DFT results

formula	system	theory	remark	harmonic Gibbs free energy of adsorption at 10 Pa and 200 °C [eV]	harmonic Gibbs free energy of adsorption at 10 Pa and 300 °C [eV]	harmonic Gibbs free energy of adsorption at 10 Pa and 400 °C [eV]
Ni(111) surface with adsorbed Ni(acac)2	acac: acetylacetonate	rev-vdW-DF2	this method missed its lab check on binding energies	-0.60	-0.25	0.10
HCHO on the Si/Ti-terminated C54 TiSi2(131) surface (a < b < c setting)	-	optB88-vdW//rev-vdW-DF2	the same calculation in rev-vdW-DF2 missed its lab check on binding energies	-1.03	-0.77	-0.51
HI(ads) on Ru(0001)	-	optB88-vdW//rev-vdW-DF2	the same calculation in rev-vdW-DF2 missed its lab check on binding energies; some starts fell apart, so it may be short-lived	0.28	0.49	0.70
SiCl3I adsorbate on TaSi2(10-12), Si-terminated	-	r²SCAN+rVV10//rev-vdW-DF2	the same calculation in rev-vdW-DF2 missed its lab check on binding energies	0.79	1.04	1.29
O3(ads) on Rh(211)	-	optB88-vdW//rev-vdW-DF2	the same calculation in rev-vdW-DF2 missed its lab check on binding energies; some starts fell apart, so it may be short-lived	-1.98	-1.75	-1.52
CH3N(CH3)CH2C(CH3)O(ads) on Cu(111)	-	rev-vdW-DF2	this method missed its lab check on binding energies	0.53	0.80	1.08
SiCl3OCH(CH2N(CH3)2)(CH3) adsorbed on Ni/Si-terminated NiSi(111)	-	rev-vdW-DF2	this method missed its lab check on binding energies	0.05	0.36	0.66
AlH2I adsorbed on Al-terminated Al3Ti(110)	-	optB88-vdW//rev-vdW-DF2	the same calculation in rev-vdW-DF2 missed its lab check on binding energies	-0.65	-0.38	-0.11
adsorbed CH3CH(CH3)CH3 on Al/Ni-terminated NiAl(110)	-	rev-vdW-DF2	this method missed its lab check on binding energies	0.72	0.94	1.15
Al(CH3)F2 on Al-terminated γ-TiAl(110)	-	RPBE//rev-vdW-DF2	the same calculation in rev-vdW-DF2 missed its lab check on binding energies	0.03	0.30	0.56
MoBr4 adsorbate on the mixed molybdenum/nitrogen termination of beta-Mo2N(001)	-	r²SCAN+rVV10//rev-vdW-DF2	the same calculation in rev-vdW-DF2 missed its lab check on binding energies; may include the slab's own magnetism	-5.17	-4.87	-4.57
Ru(acac)2(CO)2 adsorbed on Al-terminated RuAl(100)	acac: acetylacetonate	optB88-vdW//rev-vdW-DF2	the same calculation in rev-vdW-DF2 missed its lab check on binding energies	-2.53	-2.16	-1.79
CH3C(CH2)CH3 adsorbed on the Si-terminated (10-11) surface of hexagonal MoSi2	-	rev-vdW-DF2	this method missed its lab check on binding energies	0.05	0.33	0.60
adsorbed AlH2Cl on Al/Ir-terminated IrAl(110)	-	optB88-vdW//rev-vdW-DF2	the same calculation in rev-vdW-DF2 missed its lab check on binding energies; a bond is so stretched that an adsorbate may be little more than its pieces	-2.14	-1.89	-1.65
cyclo-C(CH2)CHCHCHCH adsorption structure on Ir(111)	-	optB88-vdW//rev-vdW-DF2	the same calculation in rev-vdW-DF2 missed its lab check on binding energies	-2.04	-1.74	-1.44
AlI adsorbed on Al/Sc-terminated Al3Sc(111)	-	RPBE//rev-vdW-DF2	the same calculation in rev-vdW-DF2 missed its lab check on binding energies	-0.63	-0.38	-0.14